DFT results

Au1 Li1 Na1 (Pnma, no. 62)
functional: r2SCAN meta-GGA
total magnetic moment per atom: 0.00 Bohr magnetons per atom

Cs1 Ni2 P2 (I4/mmm, no. 139)
functional: DFT (PBE)
total magnetic moment per atom: 0.00 Bohr magnetons per atom

Be1 Cl4 Li2 (Fd-3m, no. 227)
functional: r2SCAN meta-GGA
total magnetic moment per atom: 0.00 Bohr magnetons per atom

Ba1 K1 P7 (P2_1/m, no. 11)
functional: r2SCAN+rVV10
total magnetic moment per atom: 0.00 Bohr magnetons per atom

Al2 O7 Rh2 Zn1 (P6_3mc, no. 186)
functional: r2SCAN meta-GGA
total magnetic moment per atom: 0.00 Bohr magnetons per atom

La1 Pd2 Si2 (I4/mmm, no. 139)
functional: r2SCAN meta-GGA
total magnetic moment per atom: 0.00 Bohr magnetons per atom

O10 Pb2 Sr2 Ti3 (Fmm2, no. 42)
functional: r2SCAN+rVV10
total magnetic moment per atom: 0.00 Bohr magnetons per atom

F5 H4 Tl1 (I4_1/a, no. 88)
functional: r2SCAN+rVV10
total magnetic moment per atom: 0.00 Bohr magnetons per atom

C2 Ce1 Ta1 (R-3m, no. 166)
functional: r2SCAN meta-GGA
total magnetic moment per atom: 0.00 Bohr magnetons per atom

Ba3 O1 Sn1 (Imma, no. 74)
functional: r2SCAN+rVV10
total magnetic moment per atom: 0.00 Bohr magnetons per atom

O3 Po1 Zn1 (P4mm, no. 99)
functional: r2SCAN+D4
total magnetic moment per atom: 0.00 Bohr magnetons per atom

Cs2 Hf1 I6 (P-3m1, no. 164)
functional: r2SCAN+rVV10
total magnetic moment per atom: 0.00 Bohr magnetons per atom